When strontium nickel molybdate (Sr2NiMoO6) in P2_1/c, monoclinic is calculated with r2SCAN+U, the average electron effective mass is 3.10 m_0.
When YbGeBr4 in P2/m, monoclinic is calculated with r2SCAN+rVV10, the average electron effective mass is 0.79 m_0.
When Tl2InAlSe4 in C2 is calculated with r2SCAN+rVV10, the average electron effective mass is 0.50 m_0.
When Mn2GeSe4 in Pnma, orthorhombic is calculated with r2SCAN meta-GGA, the average electron effective mass is 0.79 m_0.
When CsLaTa2O7 (cesium lanthanum tantalum oxide) in P4/mmm, tetragonal is calculated with r2SCAN meta-GGA, the average electron effective mass is 0.57 m_0.
When ordered RbCaAs0.5P0.5 in P4mm, tetragonal is calculated with r2SCAN+rVV10, the average electron effective mass is 0.29 m_0.
When Sr2Ag3RuO6 in C2/m is calculated with r2SCAN meta-GGA, the average electron effective mass is 2.50 m_0.
When Mg9Si5 (magnesium silicide) in R-3c, rhombohedral is calculated with r2SCAN meta-GGA, the average electron effective mass is 0.32 m_0.